Computed values

cubic CuAgCoMo (F$\bar{4}$3m) by PET-OMat-S (machine-learned potential) => bulk modulus B 169 GPa
tetragonal Ge$_{2}$SiC (P$\bar{4}$m2), biaxial ε$_{∥}$ = +1.5%, (001) plane by PBEsol => bulk modulus B 102 GPa
orthorhombic GaInBAs$_{3}$ (Imm2) by PET-OMat-S (machine-learned potential) => bulk modulus B 70 GPa
tetragonal Ti$_{2}$MoN$_{3}$ (I4/mmm) by r²SCAN => bulk modulus B 313 GPa
HfZr3N4 (P4/mmm) by SevenNet-0 (machine-learned potential) => bulk modulus B 267 GPa
BSb (F-43m) by PBEsol => bulk modulus B 106 GPa
tetragonal AlCoIrTi (P4mm) by PET-OMat-S (machine-learned potential) => bulk modulus B 185 GPa
Ti3VCN3 (P4mm) by PBEsol => bulk modulus B 299 GPa